When CdHg2Zn2Te5 (space group R3m) is calculated with mTASK, the hole effective mass (harmonic mean over directions) is 0.180 mₑ.
We ran PET-OMAD-S (machine-learned potential) on SnZnScMg (space group F-43m) and found that its lowest optical phonon frequency at Γ (imaginary shown as negative) is 115.5 cm⁻¹.
When MnCo (space group Pm-3m) is calculated with hybrid DFT (HSE06) (remark: doubtful), the mean atomic volume is 14.2 Å³/atom.
When AuNi4 (space group R-3m) (pressurized to 8 GPa) is calculated with DFT (r2SCAN), the density of states within about 0.2 eV of the Fermi energy is 1.104 states/eV per atom, the spin polarisation near the Fermi level is -74.09 % and the maximum local spin moment is 0.833 μB.
We ran DFT-PBEsol on PdMoNb (space group P4/nmm) (biaxial ε∥ = -1%, (001) plane) and found that its calculated Eg is 0.00 eV.
We ran DFT (r2SCAN) on PdAu2 (space group I4/mmm) and found that its formation energy per atom is -0.09 eV atom⁻¹.
We ran hybrid DFT (HSE06) on CuSr2LiO4 (space group P4/mmm) (lattice parameters set to LiSr2AgO4 values) and found that its calculated direct band gap is 2.023 eV.
We ran PET-OMat-S (machine-learned potential) on RuNiAgAl2 (space group I4mm) (+0.75% biaxial strain in the (001) plane) and found that its mean atomic volume is 14.0 Å³/atom.